Simulation summary

When monoclinic CuGe$_{2}$P$_{3}$ [Cc, no. 9] (600 K) is calculated with DFT (r2SCAN), the phonon thermal conductivity along the a axis is 18 W m-1 K-1, the lattice thermal conductivity along the b axis is 16 W m-1 K-1 and the c-axis phonon thermal conductivity k$_{ph}$ is 17 W m-1 K-1.

We ran r²SCAN+rVV10 on As2SeS2 [P21/c] (at 300 K) and found that its κ$_{L}$ is 1.5 W m-1 K-1, its isotope-pure lattice thermal conductivity (LTC) is 1.5 W m-1 K-1, its lattice thermal conductivity of a polycrystal with 100 nm grains is 1.1 W m-1 K-1, its lattice thermal diffusivity (D$_{lat}$) is 0.92 mm²/s, its ρc_v is 1.58 MJ/(m³ K) and its heat-capacity-weighted mean anharmonic linewidth relative to frequency (%) is 1.7.

When cubic Mg$_{6}$NiO$_{8}$ [Fm$\bar{3}$m, no. 225] (600 K) is calculated with r²SCAN+U, the κ$_{L}$ is 9.6 W m-1 K-1, the isotope-pure lattice thermal conductivity (LTC) is 9.8 W m-1 K-1, the lattice thermal conductivity of a polycrystal with 100 nm grains is 7.3 W m-1 K-1, the lattice thermal diffusivity (D$_{lat}$) is 2.4 mm²/s, the ρc_v is 3.94 MJ/(m³ K) and the heat-capacity-weighted mean anharmonic linewidth relative to frequency (%) is 1.8.

We ran DFT (r2SCAN) on Cu2In2Se3S [C2] (at 300 K) and found that its κ$_{L}$ is 5.9 W m-1 K-1, its isotope-pure lattice thermal conductivity (LTC) is 6.0 W m-1 K-1, its lattice thermal conductivity of a polycrystal with 100 nm grains is 2.4 W m-1 K-1, its lattice thermal diffusivity (D$_{lat}$) is 3.6 mm²/s, its ρc_v is 1.66 MJ/(m³ K) and its heat-capacity-weighted mean anharmonic linewidth relative to frequency (%) is 3.2.

When monoclinic ZrTeSe$_{4}$ [P2/m, no. 10] (300 K) is calculated with r²SCAN+rVV10, the κ$_{L}$ is 3.4 W m-1 K-1, the isotope-pure lattice thermal conductivity (LTC) is 3.4 W m-1 K-1, the lattice thermal conductivity of a polycrystal with 100 nm grains is 2.1 W m-1 K-1, the lattice thermal diffusivity (D$_{lat}$) is 2.3 mm²/s, the ρc_v is 1.48 MJ/(m³ K) and the heat-capacity-weighted mean anharmonic linewidth relative to frequency (%) is 4.4.

We ran DFT (r2SCAN) on orthorhombic RhAsS [Pca2$_{1}$, no. 29] (300 K) and found that its phonon thermal conductivity along the a axis is 28 W m-1 K-1, its lattice thermal conductivity along the b axis is 26 W m-1 K-1 and its c-axis phonon thermal conductivity k$_{ph}$ is 31 W m-1 K-1.

We ran DFT (r2SCAN) on CeSF [P4/nmm] (at 300 K) and found that its phonon thermal conductivity along the a axis is 4.9 W m-1 K-1, its lattice thermal conductivity along the b axis is 4.9 W m-1 K-1 and its c-axis phonon thermal conductivity k$_{ph}$ is 4.3 W m-1 K-1.

When orthorhombic Y$_{2}$GaSbO$_{7}$ [Imma, no. 74] (300 K) is calculated with DFT (r2SCAN), the κ$_{L}$ is 3.1 W m-1 K-1, the isotope-pure lattice thermal conductivity (LTC) is 3.1 W m-1 K-1, the lattice thermal conductivity of a polycrystal with 100 nm grains is 2.4 W m-1 K-1, the lattice thermal diffusivity (D$_{lat}$) is 1.2 mm²/s, the ρc_v is 2.64 MJ/(m³ K) and the heat-capacity-weighted mean anharmonic linewidth relative to frequency (%) is 4.8.

We ran r²SCAN+U on monoclinic TaVO$_{4}$ [P2/c, no. 13] (300 K) and found that its κ$_{L}$ is 12 W m-1 K-1, its isotope-pure lattice thermal conductivity (LTC) is 12 W m-1 K-1, its lattice thermal conductivity of a polycrystal with 100 nm grains is 7.2 W m-1 K-1, its lattice thermal diffusivity (D$_{lat}$) is 4.4 mm²/s, its ρc_v is 2.82 MJ/(m³ K) and its heat-capacity-weighted mean anharmonic linewidth relative to frequency (%) is 1.4.

We ran DFT (r2SCAN) on monoclinic Rb$_{2}$Tl$_{2}$PdO$_{6}$ [C2/m, no. 12] (300 K) and found that its phonon thermal conductivity along the a axis is 3.5 W m-1 K-1, its lattice thermal conductivity along the b axis is 3.1 W m-1 K-1 and its c-axis phonon thermal conductivity k$_{ph}$ is 2.0 W m-1 K-1.

When SrFe3(PO4)3 [Imma] (at 600 K) is calculated with r²SCAN+U, the phonon thermal conductivity along the a axis is 1.9 W m-1 K-1, the lattice thermal conductivity along the b axis is 1.7 W m-1 K-1 and the c-axis phonon thermal conductivity k$_{ph}$ is 2.4 W m-1 K-1.

We ran r²SCAN+U on triclinic SrV$_{2}$(P$_{2}$O$_{7}$)$_{2}$ [P$\bar{1}$, no. 2] (300 K) and found that its phonon thermal conductivity along the a axis is 3.0 W m-1 K-1, its lattice thermal conductivity along the b axis is 3.0 W m-1 K-1 and its c-axis phonon thermal conductivity k$_{ph}$ is 2.2 W m-1 K-1.